trigonal AgRbSiCl<sub>6</sub> [P312] was studied in HSE06 hybrid DFT, where its lattice constant a equals 6.714 Å, its lattice constant c equals 6.942 Å, its density equals 2.660 g/cm³, its mean distance to the nearest neighbour equals 2.403 Å, its shortest distance from Si to its first shell of neighbours equals 2.217 Å and its longest distance from Si to its first shell of neighbours equals 2.217 Å.

Within vdW-DF2, Rb2NaNbO4 [I-42m] is found to have a calculated smallest direct gap of 3.051 eV.

Within DFT (PBEsol), rhombohedral AlTiN<sub>2</sub> [R-3m] is found to have a density of states within about 0.2 eV of the Fermi level of 0.323 states/eV per atom and a mean Fermi velocity of 5.075 10⁵ m/s.

Within DFT (PBEsol), Ti3MoAl2 [Cmmm] is found to have a volume of 16 Å³/atom.

hexagonal ruthenium monosilicide [P6<sub>3</sub>/mmc] was studied in GW (G₀W₀@PBEsol) (remark: doubtful), where its mean Fermi velocity equals 2.409 10⁵ m/s.

monoclinic ReTa<sub>4</sub>Te<sub>10</sub> [Cm] was studied in r2SCAN+rVV10, where its volume equals 27 Å³/atom.

Within rVV10, monoclinic In<sub>2</sub>Bi<sub>2</sub>Te<sub>3</sub>S<sub>3</sub> [Pm] is found to have a formation energy of -0.4 eV/atom.

Within HSE06 hybrid DFT, tetragonal Al<sub>2</sub>ScInN<sub>4</sub> [I-4m2] (remark: doubtful) is found to have a hole mass (harmonic mean over directions) of 0.556 m_e.

Within SevenNet-l3i5 (machine-learned potential), rhombohedral antimony telluride [R-3c] (-2% uniaxial strain along [1-100]) is found to have an energy relative to the unstrained cell of -1.744 meV/atom and a uniaxial stress, positive in tension of 0.070 GPa.

Within DFT (PBEsol), orthorhombic Zn<sub>4</sub>CdSeTe<sub>4</sub> [Imm2] is found to have a bulk modulus of 51 GPa.

monoclinic Pb<sub>3</sub>CaGe<sub>2</sub>O<sub>8</sub> [C2] (+0.5% uniaxial strain along [010]) was studied in DFT (PBEsol), where its volume equals 15 Å³/atom.

Within HSE03, triclinic Sr<sub>10</sub>N<sub>4</sub>SeS<sub>3</sub> [P1] is found to have a calculated band gap of 1.4 eV.

tetragonal Zn<sub>2</sub>GaFe<sub>3</sub> [P4/mmm] was studied in PBEsol+SOC, where its largest spin moment on one atom equals 2.238 μB and its largest orbital moment on one atom, in size equals 0.088 μB.

Within PET-OMat-S (machine-learned potential), tetragonal Co<sub>5</sub>Pd<sub>4</sub> [I4/mmm] is found to have a formation energy of 0.0 eV/atom.

Within HSE06 hybrid DFT, ScVB2O6 [R-3] (remark: doubtful) is found to have a mean electron effective mass of 6.42 m_e.

Within DFT (PBEsol), Hf3Zr2CrN6 [P2/m] (+2% uniaxial strain along [100], other dimensions held) is found to have a net magnetic moment of 0.2 μB/atom.

Within HSE06 hybrid DFT, monoclinic FeSbTe [P2<sub>1</sub>/c] (+2.25% uniaxial strain along [100]) is found to have a lattice constant a of 6.576 Å, a lattice constant b of 6.327 Å, a lattice constant c of 6.461 Å, a density of 8.382 g/cm³, a mean distance to the nearest neighbour of 2.507 Å and a shortest distance from Fe to its first shell of neighbours of 2.464 Å. In experiments on unstrained FeSbTe (arsenopyrite type, P21/c), the density is 7.97 g/cm³ (298 K, X-ray density).

orthorhombic AlGaCu<sub>2</sub>Se<sub>4</sub> [Aem2] (+3.6% biaxial strain in the (001) plane) was studied in DFT (PBEsol), where its energy relative to the unstrained cell equals 12.48 meV/atom and its mean in-plane stress, positive in tension equals 2.509 GPa.

Within DD-RSH-CAM, Y2O3 [Pbca] (on the lattice of In2O3) is found to have a calculated smallest direct gap of 7.864 eV. In experiments on unstrained Y2O3 (Ia-3), the band gap is 5.6 eV (approximate).

Within HSE06 hybrid DFT, monoclinic NiCoCr<sub>6</sub>Nb<sub>2</sub>Ta<sub>2</sub> [P2/m] is found to have a formation energy of 0.6 eV/atom.

monoclinic AuAg<sub>7</sub> [C2/m] was studied in SevenNet-0 (machine-learned potential) (remark: without LO-TO splitting), where its highest zone-center phonon frequency equals 151 cm-1.

Within r2SCAN meta-GGA, trigonal Cd<sub>4</sub>Mg<sub>4</sub>S<sub>7</sub>Se [P3m1] (on the lattice of Mg4Zn4S7Se) is found to have a hole mass (harmonic mean over directions) of 0.633 m_e.

monoclinic Sc<sub>6</sub>TeSe<sub>4</sub> [C2/m] (on the lattice of Sc6TeS4) was studied in HISS, where its calculated band gap equals 0.0 eV.

Within r2SCAN meta-GGA, rhombohedral PtCdLa<sub>2</sub>O<sub>6</sub> [R-3] (-1.2% uniaxial strain along [1-100]) is found to have an energy relative to the unstrained cell of 0.740 meV/atom and a uniaxial stress, positive in tension of -1.312 GPa.